{"formula": "tetragonal Li2CaGeO4", "sg": "No. 121", "xc": "HSE06+D3", "formation enthalpy [eV atom⁻¹]": -2.44}
{"formula": "triclinic Ag4Hg3Sn2Se9", "sg": "No. 1", "case": "(1 0 -1) surface", "xc": "r2SCAN+rVV10", "surface energy per unit area [J m⁻²]": 0.33}
{"formula": "tetragonal Ba3InN", "sg": "No. 127", "xc": "r²SCAN", "density ρ [g/cc]": 5.12, "formation energy with respect to competing phases [meV atom⁻¹]": 84, "energy of cohesion [eV atom⁻¹]": 3.18, "density of states at the Fermi level [per eV per atom]": 0.49}
{"formula": "γ-Nb4N3", "case": "(1 0 0) surface", "xc": "RPBE", "E_ads(O) from RPBE [eV]": -1.28}
{"formula": "thortveitite-type In2Si2O7", "xc": "r2SCAN+rVV10", "conduction-band effective mass [m0]": 0.39}
{"formula": "Sc4IrIn3", "sg": "P4/mmm", "xc": "r2SCAN+rVV10", "formation enthalpy [eV atom⁻¹]": -0.63}
{"formula": "orthorhombic ordered GeTe0.25Se0.75", "sg": "No. 31", "xc": "HSE06", "calculated minimum direct band gap [eV]": 0.98, "calculated band gap with SOC [eV]": 0.81}
{"formula": "monoclinic Ba2Ag2Te3", "sg": "No. 12", "xc": "HSE06", "calculated minimum direct band gap [eV]": 2.08, "calculated band gap with SOC [eV]": 1.77}